Computed values

[PBEsol+U] orthorhombic CaGe₂O₅, substitutional copper on the germanium site (5-fold site), 1-in-8 replacement: computed E_gap (HOMO-LUMO) = 0.177 eV
[DFT (PBEsol)] β-Si3N4 (P63/m), Mn substituting for Si, 1 in 18: computed E_gap (HOMO-LUMO) = 0.000 eV
[hybrid DFT (HSE06)] In₆PAs₂Sb₃ (P1, no. 1), substitutional tin on the indium site (site 5 of 6), 1-in-12 replacement: computed E_gap (HOMO-LUMO) = 0.000 eV
[hybrid DFT (HSE06)] AgInSe₂ (R3̄m, no. 166), substitutional manganese on the silver site, x_Mn = 25% (remark: doubtful: the moment doesn't fit the electron count, so bands are partly filled on this k-mesh): computed E_gap (HOMO-LUMO) = 0.000 eV, net spin magnetization integrated over the cell = 5 μ_B, maximum local spin moment = 4.689 μ_B
[r2SCAN+D3(BJ)] ordered Sn₀.₂₅Ge₀.₆₂₅Si₀.₁₂₅ (Pmm2, no. 25), substitutional arsenic on the silicon site, 1-in-4 replacement: computed E_gap (HOMO-LUMO) = 0.000 eV
[hybrid DFT (HSE06)] UNi5 (F-43m), neutral H interstitial, 24-atom cell: computed E_gap (HOMO-LUMO) = 0.000 eV
[hybrid DFT (HSE06)] BaCa₃Pd (I4mm, no. 107), substitutional cobalt on the palladium site, 1-in-5 replacement: computed E_gap (HOMO-LUMO) = 0.000 eV
[hybrid DFT (HSE06)] ordered AlP₀.₅Sb₀.₅ (R3m, no. 160), substitutional germanium on the antimony site (site 2 of 2), 1-in-8 replacement: computed E_gap (HOMO-LUMO) = 0.000 eV
[mBEEF] ordered InP₀.₇₅Sb₀.₂₅ (P1, no. 1), neutral missing phosphorus atom (site 1 of 3), supercell of 32 atoms (remark: doubtful: the moment doesn't fit the electron count, so bands are partly filled on this k-mesh): computed E_gap (HOMO-LUMO) = 0.000 eV
[DFT-LDA] CdSn₇O₈ (Amm2, no. 38), substitutional bismuth on the tin site (site 5 of 5), x_Bi = 14.3%: computed E_gap (HOMO-LUMO) = 0.000 eV
[hybrid DFT (HSE06)] alpha-Cu3V2O8 (P-1), Ru substituting for Cu (5-fold site), 1 in 6: computed E_gap (HOMO-LUMO) = 1.196 eV, net spin magnetization integrated over the cell = 5 μ_B, maximum local spin moment = 0.857 μ_B
[HSE06+D3(BJ)] ordered ZrBr₁.₅Cl₁.₅ (P6̄2m, no. 189), substitutional selenium on the bromine site, 1-in-9 replacement: computed E_gap (HOMO-LUMO) = 0.000 eV
[DFT (PBEsol)] In₇P₂Sb₅ (Cm, no. 8), neutral missing antimony atom (site 1 of 5), supercell of 42 atoms: computed E_gap (HOMO-LUMO) = 0.000 eV
[B1WC] Cu₃P₂O₈ (R3, no. 146), substitutional arsenic on the phosphorus site (site 1 of 2), 1-in-4 replacement (remark: not the ground state): computed E_gap (HOMO-LUMO) = 2.593 eV, net spin magnetization integrated over the cell = 6 μ_B, maximum local spin moment = 0.706 μ_B
[DFT-LDA] MgCd₂Se₃ (C2/m, no. 12), substitutional thallium on the cadmium site (site 1 of 3), 1-in-12 replacement: computed E_gap (HOMO-LUMO) = 0.000 eV
[HSE12] ZnIn2TiO6 (R3), N substituting for O (3-fold site), 1 in 24: computed E_gap (HOMO-LUMO) = 2.903 eV, net spin magnetization integrated over the cell = 1 μ_B, maximum local spin moment = 0.696 μ_B